Computed values

| Formula | Case | Method | Remark | Absolute IR intensity A per cell (E ∥ surface, both directions summed) [km/mol] |
|---|---|---|---|---|
| α-cristobalite SiO2(101) with 4.9 single silanols per nm² | band of the bend of OH bonded to Si (the lower in wavenumber of 2 such; one mode per cell) at the reacting site after the step Ge-O-H* + Hf(NMe2)4 → Ge-O-Hf(NMe2)3* + HNMe2 (earlier: GeCl4 binds at O-H and loses Cl as HCl, then H2O replaces the grafted group's Cl with OH, releasing HCl (three times)), 1.6 nm² cell | GGA-PBEsol | not checked against measurements; the product may have lower forms; rough, from few k-points | 72 |